Calculated properties

With harmonic transition-state theory on RPBE//rev-vdW-DF2, we obtain for decomposition of surface-bound Ru(cyclo-C(CHCH₃)CHCHCHCH) to adsorbed Ru and adsorbed cyclo-C(CHCH₃)CHCHCHCH on ruthenium (101̄1) a log10 of the forward rate constant in s⁻¹ (200 °C) of 7.8, a log10 of the forward rate constant in s⁻¹ (300 °C) of 8.7, a log10 of the forward rate constant in s⁻¹ (400 °C) of 9.3 and a log10 of the backward rate constant in s⁻¹ (300 °C, per site at unit coverages) of 8.1.
With harmonic transition-state theory on rev-vdW-DF2, we obtain for the surface step CH₂CCH₂* + O* → CH₂CCH* + OH* on the (111) face of iridium (remark: this method missed its lab check on barriers) a log10 of the forward rate constant in s⁻¹ (200 °C, per site at unit coverages) of -0.4, a log10 of the forward rate constant in s⁻¹ (300 °C, per site at unit coverages) of 2.0, a log10 of the forward rate constant in s⁻¹ (400 °C, per site at unit coverages) of 3.6 and a log10 of the backward rate constant in s⁻¹ (300 °C, per site at unit coverages) of 2.7.
Calculations on the reaction Mo((CH3)3CN)2(N(CH3)2)2* + O* → Mo((CH3)3CN)2(CH3NCH2)(N(CH3)2)* + OH* on Mo(110) precovered with 4.6 O per nm² (in-plane cell area 1.75 nm²) with harmonic transition-state theory on RPBE//rev-vdW-DF2 (remark: may be too fast, as any rise to the separated fragments isn't counted) yield a log10 of the forward rate constant in s⁻¹ (200 °C, per site at unit coverages) of -4.4, a log10 of the forward rate constant in s⁻¹ (300 °C, per site at unit coverages) of -1.5 and a log10 of the forward rate constant in s⁻¹ (400 °C, per site at unit coverages) of 0.6.
With harmonic transition-state theory on r2SCAN+rVV10//rev-vdW-DF2, we obtain for the elementary step *H₂O₂ → 2 *OH on Rh(111) in the presence of 6.0 preadsorbed CH₃C species per nm² (in-plane cell area 1.01 nm²) (remark: the same calculation in rev-vdW-DF2 missed its lab check on clean surfaces' barriers; the slab's lower magnetic state isn't used) a log10 of the forward rate constant in s⁻¹ (200 °C) of 11.2, a log10 of the forward rate constant in s⁻¹ (300 °C) of 11.5, a log10 of the forward rate constant in s⁻¹ (400 °C) of 11.7 and a log10 of the backward rate constant in s⁻¹ (300 °C, per site at unit coverages) of -11.1.
Calculations on the reaction Al(CH₃)₂* + TiF₄* → Al(CH₃)₂F* + TiF₃* on the Al-terminated Al₃Ti(110) surface with harmonic transition-state theory on r2SCAN+rVV10//rev-vdW-DF2 (remark: the same calculation in rev-vdW-DF2 missed its lab check on barriers; the saddle has no imaginary mode on a rigid slab) yield a log10 of the forward rate constant in s⁻¹ (200 °C, per site at unit coverages) of 5.4, a log10 of the forward rate constant in s⁻¹ (300 °C, per site at unit coverages) of 6.7 and a log10 of the forward rate constant in s⁻¹ (400 °C, per site at unit coverages) of 7.6.